DFT results

Compound; Symmetry; Case; Functional; Remark; Result
AlN; P63mc, no. 186; ordered alloy with Te on 1 of 8 N sites, hexagonal wurtzite, P3m1-symmetric Al8N7Te cell with no net charge, stretched along [0001], free of lateral and shear stress; r²SCAN; the structure may change to another form before the highest stress; "transverse strain perpendicular to the loading direction and to [2-1-10] at 19.6% tensile strain -1.6 %; transverse strain perpendicular to the loading direction and to [2-1-10] at 20% tensile strain -1.6 %; transverse strain perpendicular to the loading direction and to [2-1-10] at 20.6% tensile strain -1.6 %; transverse strain perpendicular to the loading direction and to [2-1-10] at 21.2% tensile strain -1.6 %; transverse strain perpendicular to the loading direction and to [2-1-10] at 22.5% tensile strain -1.6 %"
amorphous In-Ga-Zn oxide (In:Ga:Zn = 1:1:2); -; "O atom (bonded to 2 In and 2 Zn; 3.96 Å from the defect) at an O vacancy with one H 2.1 Å away (charge -1; as H on metal; the missing O was bonded to 2 Ga and 1 Zn; the metals nearest to the vacant site are Ga at 1.4 Å, Ga at 1.4 Å, Zn at 2.1 Å, In at 3.1 Å and Zn at 3.1 Å)"; r²SCAN; "such values missed their lab check; a learned potential made the glass; metals trap two of the electrons, and in HSE06 such forms are almost never as stable as charge +1"; "¹⁷O quadrupolar coupling constant C_Q -2.02 MHz; EFG tensor asymmetry 0.74"
amorphous In-Ga-Zn-O (In:Ga:Zn = 2:1:2); -; "Zn atom (bonded to 4 O; 3.57 Å from the defect) at interstitial H (charge -1; as H on metal; nearest metals Zn at 1.7 Å, Zn at 1.7 Å, In at 3.2 Å, In at 3.2 Å and Zn at 3.5 Å)"; r²SCAN; "not checked against measurements; a learned potential made the glass; usually not the lowest form at this charge; without the cell's charged background, about 0.2 eV higher per unit of positive charge; with the core hole its sign may differ"; "initial-state Zn 1s core-level binding energy shift relative to the Zn average in the defect-free film 0.61 eV; change in the atom's initial-state Zn 1s binding energy on introducing the defect -0.01 eV"
gas-phase protolysis Cu(hfac)(vtms) + HI → Cu(vtms)I + Hhfac; -; Hhfac: hexafluoroacetylacetone (enol), hfac: hexafluoroacetylacetonate, vtms: vinyltrimethylsilane, SiC5H12; PW6B95-D3(BJ)//ωB97X-D3(BJ); the same calculation in ωB97M-V missed its lab check on activation energies; 298 K activation enthalpy for the singlet channel measured from the separated-reactant asymptote 2.9 kJ/mol
alpha-quartz SiO2; P3221; N on O's site next to interstitial Na, charge +1, spin 1/2, about C1 symmetry, nucleus: Si with 3 O at 1.59 to 1.63 Å and 1 N at 1.72 Å, 1.72 Å from the atom with the most spin; PBEsol on HSE06 geometries; the isotropic part lacks core polarization; "²⁹Si a_iso 33.3 MHz; ²⁹Si dipolar hyperfine coupling T (A∥ = a_iso + 2T) 0.60 MHz"
the gas-phase ligand exchange RuOF4 + SiCl4 → RuOClF3 + SiCl3F; -; -; ωB97X-D3(BJ); -; "interatomic distance R(Ru-Cl) of the newly created bond in the first product 2.20 Å; Mayer's bond order for the new ruthenium-chlorine bond in the first-listed product 1.06; Hirshfeld charge of Ru in the first product 0.91 e; interatomic distance R(Si-F) of the newly created bond in the second product 1.58 Å; MBO of the newly formed Si–F bond in product 2 1.18; Hirshfeld atomic charge of Si in the second reaction product 0.42 e"
GaAs; -; V(As)–B(Ga) complex, charge 0, spin 1/2, about Cs symmetry, nucleus: Ga with 3 As at 2.50 to 2.62 Å and 1 Ga at 2.86 Å, 4.15 Å from the atom with the most spin, mean of 2 alike; DD-PBE0 on HSE06 geometries; this charge is never the stable one; spin-up minus spin-down electron count in the atom's Voronoi cell 0.012 electrons
4-atom zinc nucleus on the clean TiC(100) surface; -; unreacted with the surface; RPBE; the same calculation in r2SCAN+rVV10 missed its lab check; energy of the heaped or upright form relative to the flat-lying form 0.39 eV